DFT results

At the HSE06 level, AgGaOS (P21/c) shows a calculated electronic band gap of 1.77 eV.
According to LDA, an isolated sheet of ordered In0.5Ga0.5Se (No. 25) (layer count 1) has a calculated electronic band gap of 1.43 eV.
According to PBEsol, ordered Cs1.5KNa0.5As (No. 12) has a calculated electronic band gap of 0.00 eV.
At the LDA level, the (110) surface of Y5IrZn4 (No. 123) (d_slab = 9.9 Å) shows a calculated electronic band gap of 0.00 eV.